First-principles data

rhombohedral BaTiO3 (space group R3m), Cr substituting for Ti, 11.1% Cr by DFT (r2SCAN) => a 5.666 angstrom, unit cell dimension c 6.970 angstrom, mean dopant–neighbour distance over the 6 closest atoms 1.981 angstrom, relative change in volume per atom -0.827 %
GaAl5P3Sb3 (space group Pm, monoclinic), In dopant on an Al site (In_Al) (site 4 of 5), 1 of 20 replaced by DFT (r2SCAN) => a 5.816 angstrom, lattice constant b 4.121 angstrom, unit cell dimension c 12.38 angstrom, mean dopant–neighbour distance over the 4 closest atoms 2.673 angstrom, relative change in volume per atom 0.829 %
gadolinium titanate pyrochlore, Eu dopant on a Gd site (Eu_Gd), 1 of 8 replaced by DFT (PBEsol) => a 10.13 angstrom, mean dopant–neighbour distance over the 2 closest atoms 2.206 angstrom, relative change in volume per atom 0.144 %
stannite-type copper zinc germanium sulfide, Sn dopant on a Zn site (Sn_Zn), 1 of 4 replaced by DFT (r2SCAN) => a 5.365 angstrom, unit cell dimension c 10.58 angstrom, mean dopant–neighbour distance over the 4 closest atoms 2.708 angstrom, relative change in volume per atom 2.770 %